Compound  Symmetry  Case  Method  Remark  Result
Ir3ZnGa2  P-3m1  H_i center  revTPSS  in a cell of 18 atoms  H binding energy (one added atom) -1.28 eV; effective volume of one added hydrogen atom 4.3 Å3
CaNd2Pt2  R-3  H_i center  r²SCAN  4f moments left out  H binding energy (one added atom) 0.83 eV; effective volume of one added hydrogen atom -4.6 Å3; change in the cell's net magnetic moment due to a single hydrogen interstitial 0.00 μ_B
Co2IrPd6Pt  P4/mmm  H_i center  r²SCAN  -  H binding energy (one added atom) 0.16 eV; effective volume of one added hydrogen atom 1.6 Å3; change in the cell's net magnetic moment due to a single hydrogen interstitial -1.99 μ_B; decrease in total magnetic moment on adding one H atom 1.99 μ_B
La15Pt44B16  P4/mmm  H_i center  r²SCAN  -  H binding energy (one added atom) 0.31 eV; effective volume of one added hydrogen atom 1.9 Å3; change in the cell's net magnetic moment due to a single hydrogen interstitial 0.00 μ_B
NiP4  P2_1/c  H_i center  r²SCAN  -  H binding energy (one added atom) -0.78 eV; effective volume of one added hydrogen atom 10.7 Å3; change in the cell's net magnetic moment due to a single hydrogen interstitial 0.00 μ_B
Li6MgTe4  P63mc  interstitial H  r²SCAN  -  H binding energy (one added atom) -1.58 eV; effective volume of one added hydrogen atom 8.3 Å3; change in the cell's net magnetic moment due to a single hydrogen interstitial 0.69 μ_B
WRu7  P-6m2  H_i center  r²SCAN  -  H binding energy (one added atom) -0.04 eV; effective volume of one added hydrogen atom 2.1 Å3; change in the cell's net magnetic moment due to a single hydrogen interstitial 0.00 μ_B
Y3Ni4  Cmcm  H_i center  r²SCAN  -  H binding energy (one added atom) 0.55 eV; effective volume of one added hydrogen atom 2.2 Å3; change in the cell's net magnetic moment due to a single hydrogen interstitial 0.00 μ_B
MnP-type PtGe  Pnma  H_i center  r²SCAN  -  H binding energy (one added atom) -1.24 eV; effective volume of one added hydrogen atom 8.2 Å3; change in the cell's net magnetic moment due to a single hydrogen interstitial 0.00 μ_B
ordered Ga0.5Al0.5P  I-42d  H_i center  r²SCAN  -  H binding energy (one added atom) -1.89 eV; effective volume of one added hydrogen atom 9.2 Å3; change in the cell's net magnetic moment due to a single hydrogen interstitial 0.00 μ_B
Pt2PbSn  P-6m2  interstitial H  r²SCAN  -  H binding energy (one added atom) -0.77 eV; effective volume of one added hydrogen atom 7.1 Å3; change in the cell's net magnetic moment due to a single hydrogen interstitial 0.00 μ_B
Be2GaSi2N5  Cc  H_i center  r²SCAN  -  H binding energy (one added atom) -3.34 eV; effective volume of one added hydrogen atom 2.5 Å3; change in the cell's net magnetic moment due to a single hydrogen interstitial 1 μ_B